Ta₂NbMo₃ (space group R3̄m) was studied in PBEsol, where its resistivity at 300 K equals 34.5 μΩ cm.

Within PBEsol, HfW₂C₂ (space group R3̄m) is found to have a resistivity at 300 K of 16.7 μΩ cm.

AgPtSb (space group F4̄3m) was studied in r²SCAN (remark: doubtful: two programs disagree under PBEsol), where its resistivity at 300 K equals 28.0 μΩ cm.

Within PBEsol, Ta₂NbSi₆ (space group C222) is found to have a resistivity at 300 K of 32.1 μΩ cm.

TiWGe2Si2 (space group C2) was studied in r²SCAN, where its resistivity at 300 K equals 50.8 μΩ cm.

calcium diazenide (CaN₂) (space group I4/mmm) (with the lattice vectors of SrN₂) was studied in r²SCAN (remark: doubtful), where its resistivity at 300 K equals 75.5 μΩ cm.

Within PBEsol, La2PtAu (space group Amm2) is found to have a resistivity at 300 K of 26.5 μΩ cm.

Within PBEsol, TiCuZnAl (space group F4̄3m) (remark: doubtful: two programs disagree under PBEsol) is found to have a resistivity at 300 K of 23.0 μΩ cm.

Within r²SCAN, Ga₃AlN₃P (space group P3m1) (remark: doubtful) is found to have a resistivity at 300 K of 34.1 μΩ cm.

TiCoSi (space group P6₃mc) was studied in PBEsol, where its resistivity at 300 K equals 83.9 μΩ cm.

TiV₂Mo (space group F4̄3m) was studied in r²SCAN (remark: doubtful), where its resistivity at 300 K equals 42.9 μΩ cm.

Within PBEsol, AlB2-type vanadium diboride (space group P6/mmm) is found to have a resistivity at 300 K of 7.4 μΩ cm. In the lab, it shows a resistivity of 16 μΩ cm.

Within PBEsol, Ag3Zn (space group I4/mmm) is found to have a resistivity at 300 K of 3.9 μΩ cm.

Within r²SCAN, germanium antimonide (GeSb) (space group Fm3̄m) (with the lattice vectors of AuSb) is found to have a resistivity at 300 K of 10.7 μΩ cm.

Zr₆PtIn (space group Pm3̄) was studied in PBEsol, where its resistivity at 300 K equals 82.7 μΩ cm.

Within r²SCAN, TiNiCuAl (space group P6̄m2) is found to have a resistivity at 300 K of 81.9 μΩ cm.

Within r²SCAN, LaScNi₂Sn₂ (space group P3̄m1) is found to have a resistivity at 300 K of 29.5 μΩ cm.

Ca2LaY (space group P4mm) was studied in PBEsol, where its resistivity at 300 K equals 103.3 μΩ cm.

Within r²SCAN, TiW₅Sb₂ (space group P4̄m2) is found to have a resistivity at 300 K of 24.4 μΩ cm.

SrAgPt2Sn (space group I-4m2) was studied in PBEsol, where its resistivity at 300 K equals 17.4 μΩ cm.

SrCu₄In (space group F4̄3m) (with the lattice vectors of CaCu₄In) was studied in r²SCAN, where its resistivity at 300 K equals 15.1 μΩ cm.

TaRuAgNi (space group Pmmm) was studied in PBEsol, where its resistivity at 300 K equals 13.8 μΩ cm.

Within r²SCAN, NbSb (space group P213) (remark: doubtful) is found to have a resistivity at 300 K of 114.2 μΩ cm.

YInCu (space group I4mm) was studied in PBEsol, where its resistivity at 300 K equals 26.6 μΩ cm.

Within PBEsol, IrRh (space group P-6m2) is found to have a resistivity at 300 K of 9.2 μΩ cm.

Ti2WCu6 (space group P6/mmm) was studied in r²SCAN, where its resistivity at 300 K equals 18.7 μΩ cm.

Ir₂ZnGa (space group P4/mmm) was studied in PBEsol, where its resistivity at 300 K equals 3.1 μΩ cm.

Within r²SCAN, NbNi₂Al (space group P6₃/mmc) (remark: doubtful) is found to have a resistivity at 300 K of 69.8 μΩ cm.

TaRuRhCu (space group Pmmm) was studied in r²SCAN, where its resistivity at 300 K equals 27.6 μΩ cm.

Within PBEsol, Zr₄V₂C₃ (space group P31m) (with the lattice vectors of Nb₄V₂C₃) is found to have a resistivity at 300 K of 60.7 μΩ cm.

MoNi₂Cu (space group P4/mmm) (with the lattice vectors of MoPt₂Cu) was studied in r²SCAN, where its resistivity at 300 K equals 21.9 μΩ cm.

Within PBEsol, NbMo2Cu (space group Ama2) (remark: doubtful) is found to have a resistivity at 300 K of 131.6 μΩ cm.